L10 PtZn (space group P4/mmm, no. 123); PBEsol + spin-orbit coupling; Tc (μ* = 0.10) 0.00 K; Tc (μ* = 0.16) 0.00 K
tetragonal Zr2CuSb3 (space group P-4m2, no. 115); r2SCAN meta-GGA; Tc (μ* = 0.10) 0.36 K; Tc (μ* = 0.16) 0.00 K